First-principles data

InAlPAs (Pmm2) (biaxially strained by -1.5% in the (001) plane) was studied in DFT (PBEsol), where its maximum first-shell bond length around arsenic equals 2.591 angstrom and its lattice strain perpendicular to the (001) planes equals 1.628 %.